Simulation summary

- Mg2CrSO8 (Amm2, orthorhombic): DFT (LDA) bulk modulus 75 GPa
- Sc3Ir2Ga (P4/mmm, tetragonal): PET-OMAD-S (machine-learned potential) bulk modulus 125 GPa